Simulation summary

Task: estimate the DFT (r2SCAN) result for CaP4 (P21/c, monoclinic).
Answer: C44 36.9 GPa, C55 24.4 GPa, C66 30.4 GPa, C15 -4.6 GPa, C25 -0.6 GPa and C35 -14.4 GPa